{"compound": "germanium", "space_group": "Fd-3m", "system": "under uniaxial strain perpendicular to (110), in-plane lattice parameters fixed", "method": "r2SCAN", "distance between the Ge-Ge neighbours that the load stretches most (at 15% tensile strain) [Å]": 2.671, "distance between the Ge-Ge neighbours that the load stretches most (at 18% tensile strain) [Å]": 2.719, "distance between the Ge-Ge neighbours that the load stretches most (at 21% tensile strain) [Å]": 2.769, "distance between the Ge-Ge neighbours that the load stretches most (at 24% tensile strain) [Å]": 2.825, "distance between the Ge-Ge neighbours that the load stretches most (at 27% tensile strain) [Å]": 2.878, "distance between the Ge-Ge neighbours that the load stretches most (at 30% tensile strain) [Å]": 2.937}